DFT results

Within optB88-vdW, SnSi4C5 [P3m1] (remark: doubtful: it includes the strain energy of another functional's geometry) is found to have a formation energy of 0.08 eV/atom.

BiIn3Se2Te4 [Imm2] was studied in PW91 (remark: doubtful: it includes the strain energy of another functional's geometry), where its formation energy equals -0.17 eV/atom.

Within PBEsol, TiTaC2 [P4/mmm] is found to have a formation energy of -0.86 eV/atom.

Within PBE, rhombohedral NiFe [R-3m] (remark: doubtful: it includes the strain energy of another functional's geometry) is found to have a formation energy of 0.01 eV/atom.

La2Au2GePb [P3m1] was studied in PBEsol (remark: doubtful: it includes the strain energy of another functional's geometry), where its formation energy equals -0.73 eV/atom.

tetragonal Sr2ZrTiO6 [P4/mmm] was studied in SevenNet-l3i5 (machine-learned potential), where its formation energy equals -3.15 eV/atom.

orthorhombic W3MoO12 [Pmm2] was studied in PBE, where its formation energy equals -2.11 eV/atom.

orthorhombic As2SiO5 [Cmc2_1] was studied in PBE, where its formation energy equals -1.70 eV/atom.